At the DFT (r2SCAN) level, Ir4Ru5 (I4/mmm) shows a density ρ of 16.90 g/cm³, an avg. NN distance rNN of 2.688 Å, a lattice parameter a of 2.699 Å, a lattice parameter c of 34.39 Å and a mean distance d_avg of the 12 nearest atoms from the Ir site of 2.713 Å.
At the DFT (PBEsol) level, F6TlU (R-3, rhombohedral) shows a density ρ of 6.528 g/cm³, an avg. NN distance rNN of 2.182 Å, a lattice parameter a of 7.799 Å, a lattice parameter c of 8.061 Å and a mean distance d_avg of the 12 nearest atoms from the Tl site of 3.093 Å.
According to DFT (r2SCAN), As2Mo2P (Cm, monoclinic) has a density ρ of 7.268 g/cm³, an avg. NN distance rNN of 2.427 Å, a lattice parameter a of 18.13 Å, a unit-cell parameter b of 3.384 Å, a lattice parameter c of 5.868 Å and an angle β between the conventional lattice vectors a and c of 108.9 deg.
According to rVV10, ferrous bromide (C2/m, monoclinic) (remark: not the ground state) has a density ρ of 4.754 g/cm³, an avg. NN distance rNN of 2.631 Å, a lattice parameter a of 6.642 Å, a unit-cell parameter b of 3.715 Å, a lattice parameter c of 6.106 Å and an angle β between the conventional lattice vectors a and c of 90.46 deg. In the lab, FeBr2 (C6, P-3m1) shows a density of 4.636 g/cm³.
At the DFT (r2SCAN) level, Cd4SSe2SnTe2 (C2/m, monoclinic) shows a density ρ of 6.608 g/cm³, an avg. NN distance rNN of 2.818 Å, a lattice parameter a of 13.08 Å, a unit-cell parameter b of 5.880 Å, a lattice parameter c of 9.300 Å and an angle β between the conventional lattice vectors a and c of 134.6 deg.
At the DFT (r2SCAN) level, Br6INa (P-1, triclinic) shows a density ρ of 3.268 g/cm³, an avg. NN distance rNN of 2.650 Å, a lattice parameter a of 4.306 Å, a unit-cell parameter b of 7.704 Å, a lattice parameter c of 9.830 Å and a mean distance d_avg of the 6 nearest atoms from the Na site of 3.000 Å.
At the r2SCAN+rVV10 level, Si2H2Cl4 (P21/c) shows a density ρ of 1.837 g/cm³, an avg. NN distance rNN of 1.763 Å, a lattice parameter a of 6.993 Å, a unit-cell parameter b of 6.471 Å, a lattice parameter c of 8.295 Å and an angle β between the conventional lattice vectors a and c of 105.6 deg.
According to DFT (PBEsol), AuMnZn6 (P4/mmm, tetragonal) (collinear AFM, moments changing sign from one (110) plane to the next) has a density ρ of 9.567 g/cm³ and an avg. NN distance rNN of 2.658 Å.
At the DFT (r2SCAN) level, CaGa2 (R-3m) shows a density ρ of 4.048 g/cm³, an avg. NN distance rNN of 2.794 Å, a lattice parameter a of 3.813 Å, a lattice parameter c of 17.55 Å and a mean distance d_avg of the 7 nearest atoms from the Ga site of 2.984 Å.
At the DFT (r2SCAN) level, Ba5N4 (Cmce, orthorhombic) shows a density ρ of 6.059 g/cm³, an avg. NN distance rNN of 2.436 Å, a lattice parameter a of 14.55 Å, a unit-cell parameter b of 6.948 Å, a lattice parameter c of 8.056 Å and an average first-shell bond length around the N site of 2.688 Å.
According to DFT (PBEsol), Co4NbRu5 (P4/mmm, tetragonal) has a density ρ of 11.07 g/cm³, an avg. NN distance rNN of 2.536 Å, a lattice parameter a of 2.613 Å, a lattice parameter c of 18.32 Å and an average first-shell bond length around the Ru site of 2.543 Å.
At the DFT (PBEsol) level, Mn2Ta2CSi2 (I4/mmm) shows a density ρ of 10.27 g/cm³, an avg. NN distance rNN of 2.121 Å, a lattice parameter a of 3.693 Å, a lattice parameter c of 12.81 Å and an average first-shell bond length around the Ta site of 2.211 Å.
At the hybrid DFT (HSE06) level, ordered PbHf0.5Ti0.5O3 (P4/mmm, tetragonal) (ordered P4/mmm structure with 67% unlike-atom pairs) shows a density ρ of 9.358 g/cm³ and an avg. NN distance rNN of 2.148 Å.
At the DFT (r2SCAN) level, Mn6Pd5Ni (Immm) (remark: not the ground state) shows a density ρ of 8.705 g/cm³, an avg. NN distance rNN of 2.640 Å, a lattice parameter a of 4.251 Å, a unit-cell parameter b of 6.486 Å, a lattice parameter c of 12.74 Å and a mean distance d_avg of the 12 nearest atoms from the Mn site of 2.783 Å.
At the DFT (PBEsol) level, Gd2CrO6 (I-42m) shows a density ρ of 6.173 g/cm³, an avg. NN distance rNN of 1.933 Å, a lattice parameter a of 4.084 Å, a lattice parameter c of 14.92 Å and a mean distance d_avg of the 4 nearest atoms from the Cr site of 1.642 Å.
At the DFT (r2SCAN) level, In4Sb2SeSn (I-42m, tetragonal) shows a density ρ of 5.460 g/cm³, an avg. NN distance rNN of 2.800 Å, a lattice parameter a of 6.480 Å, a lattice parameter c of 13.05 Å and a mean distance d_avg of the 4 nearest atoms from the In site of 2.812 Å.